Computed values

SrO2 (01-1) [P1]
functional: DFT-r2SCAN
remark: may be polar
surface energy: 0.5 J/m²